DFT results

Q: What does r2SCAN ΔSCF give for In_Si–Sb_Si in Si (charge 0, atom: Sb with 3 Si at 2.53 Å and 1 In at 2.74 Å, part of the defect) (remark: such values missed their lab check, which had only other elements; one k-point can split like atoms by about 0.3 eV)?
A: The core-level Sb 3d binding-energy shift (relative to Sb on Si's site at charge +1) is -0.73 eV, the initial-state part of the Sb 3d shift (relative to Sb on Si's site at charge +1) is -0.72 eV and the final-state (screening) part of the Sb 3d shift (relative to Sb on Si's site at charge +1) is -0.01 eV.

Task: estimate the HSE06 ΔSCF on r2SCAN geometries result for Sb_N in β-Si3N4 (charge -2, on the N site with 3 Si at 1.73 to 1.74 Å, atom: Sb with 5 Si at 2.37 to 2.99 Å and 4 N at 2.71 to 2.99 Å, part of the defect) (remark: such values missed their lab check, which had only other elements).
Answer: core-level Sb 3d binding-energy shift (relative to Sb on Si's site at charge +1) -5.85 eV